Computed values

With DFT-r2SCAN, we obtain for tetragonal BaCu₂BS₄ [I4̄2m] a spontaneous magnetization of 0.045 T and a spin polarization at the Fermi level of -7 %.
Calculations on monoclinic copper manganese indium telluride CuMnInTe₃ [Cm] with r²SCAN+rVV10 shifted to the HSE06 gap yield a refractive index at 589 nm for light polarized along b of 3.26, a refractive index n for 589 nm light polarised at 9° to the c axis of 3.69 and a refractive index at 589 nm nearly normal to the bc plane of 3.74.
With r²SCAN+U, we obtain for rhombohedral CoCmO₃ [R3̄c] (remark: One compound that might be among its lowest competing phases, Co3Cm4O10 (structure by analogy, space group P2_1/c, with 68 atoms in its primitive cell), went uncalculated, so the energy above the hull may be too low) an energy above the convex hull of 40 meV per atom.
With r²SCAN+rVV10, we obtain for tetragonal CsCaI₂Cl [P4/mmm] a mean Bader atomic volume of cesium of 42.8 Å3, a mean Bader atomic volume of calcium of 13.6 Å3, a mean Bader atomic volume of iodine of 54.4 Å3 and a mean Bader atomic volume of chlorine of 37.4 Å3.
With DFT-r2SCAN, we obtain for cubic Sc-Ru-Pd-In compound ScRuPdIn [F4̄3m] a first-neighbor distance r(Ru–In) of 2.79 Å, a first-neighbor distance r(Sc–Pd) of 2.79 Å and a first-neighbor distance r(Sc–Ru) of 2.79 Å.
Calculations on orthorhombic zirconium tantalum boride ZrTaB₂ [Amm2] with DFT-r2SCAN yield a nearest-neighbour B–B distance of 1.86 Å, a first-neighbor distance r(Ta–B) of 2.40 Å and a first-neighbor distance r(Zr–B) of 2.50 Å.
With r²SCAN+U, we obtain for monoclinic calcium neptunium molybdenum oxide Ca₂NpMoO₆ [P2₁/c] a first-neighbor distance r(Mo–O) of 2.12 Å, a first-neighbor distance r(Np–O) of 2.14 Å and a first-neighbor distance r(Ca–O) of 2.32 Å.
Calculations on orthorhombic La-Pd-In compound LaPdIn₄ [Cmcm] with DFT-r2SCAN yield an EFG tensor eigenvalue Vzz for La of 7.14 ×10²¹ V/m², a ηQ(La) of 0.12, a La quadrupolar coupling magnitude of 35.6 MHz, a La NQR frequency ν_NQR (highest line) of 7.61 MHz, an EFG tensor eigenvalue Vzz for Pd of 1.52 ×10²¹ V/m² and a ηQ(Pd) of 0.56.
With r²SCAN+rVV10, we obtain for triclinic C₃₀H₂₈Cu₂N₆O₁₂ [P1̄] a N 2p electron count per atom (filled states) of 3.7, a mean energy of the filled nitrogen 2p states measured from the valence band edge of -5.84 eV, a H 1s electron count per atom (filled states) of 0.6, a mean energy of the filled hydrogen 1s states measured from the valence band edge of -6.69 eV, a Cu 3d electron count per atom (filled states) of 9.3 and a mean energy of the filled copper 3d states measured from the valence band edge of -1.96 eV.
With DFT-r2SCAN, we obtain for monoclinic Ta₃CS₃ [P2₁/m] a first-neighbor distance r(Ta–C) of 2.19 Å and a first-neighbor distance r(Ta–S) of 2.43 Å.
With DFT-r2SCAN, we obtain for tetragonal Pd-Au-Bi compound Pd₂AuBi₂ [P4/mbm] an interband ε2 at 3 eV of 16 and an interband ε2 at 5 eV of 6.8.
Calculations on orthorhombic rubidium sodium lithium hydride RbNa₂LiH₄ [Cmcm] with DFT-r2SCAN yield a Na quadrupolar coupling magnitude of 0.114 MHz, a Na NQR frequency ν_NQR (highest line) of 0.060 MHz, an EFG tensor eigenvalue Vzz for Li of 0.115 ×10²¹ V/m², a ηQ(Li) of 0.71, a Li quadrupolar coupling magnitude of 0.111 MHz and a Li NQR frequency ν_NQR (highest line) of 0.060 MHz.
With DFT-r2SCAN, we obtain for trigonal CdPdTeO₆ [P3̄1c] a bandgap (r2SCAN, SOC not included) of 2.03 eV.
Calculations on tetragonal iron cobalt gold nitride Fe₂CoAuN [P4/mmm] with DFT-r2SCAN yield a Drude plasma frequency of 3.58 eV, a root-mean-square Fermi velocity of 2.87 ×10⁵ m/s, a bulk resistivity × electron mean free path of 13.7 ×10⁻¹⁶ Ω m², a minimum plasma energy ħω_p of 3.44 eV, a maximum plasma frequency of 3.64 eV and a best-axis ρλ of 13.6 ×10⁻¹⁶ Ω m².
With DFT-r2SCAN, we obtain for tetragonal vanadium silicide V₇Si [I4/mmm] a reflection dip wavelength λ_dip of 570 nm and a reflectance R(λ_dip) of 48 %.
With r²SCAN + SOC, we obtain for orthorhombic Co-Pt-Cu compound CoPt₂Cu [Pmmm] a magnetocrystalline anisotropy K of 3.09 MJ/m³, a magnetic anisotropy ΔE of 1.0 meV per magnetic atom, an anisotropy field of 13 T, a magnetic hardness parameter √(K/(μ₀M_s²)) of 3.33, an upper limit of the energy product of 70 kJ/m³ and a μ₀M_spin of 0.59 T.